| Formula | Case | Theory | Remark | Energy relative to the mean of the two neighbouring charge states (positive if this form is never stable, counting only the hydride at -1) [eV] |
|---|---|---|---|---|
| amorphous In-Ga-Zn oxide (In:Ga:Zn = 1:1:2) | interstitial H (charge 0; as H on metal; nearest metals Zn at 1.7 Å, Ga at 2.0 Å, Zn at 2.3 Å, Ga at 2.5 Å and Ga at 3.4 Å) | HSE | not checked against measurements; a learned potential made the glass; the structure isn't a minimum in HSE06 | 2.21 |